## Ga$_2$MnTi$_3$C$_2$ in P3m1
r2SCAN results
Ti 3d PDOS at E$_F$ (states/eV/Ti atom): 0.89
Mn 3d PDOS at E$_F$ (states/eV/Mn atom): 1.02
Ga 4s PDOS at E$_F$ (states/eV/Ga atom): 0.021
Ga 4p PDOS at E$_F$ (states/eV/Ga atom): 0.17
C 2p PDOS at E$_F$ (states/eV/C atom): 0.14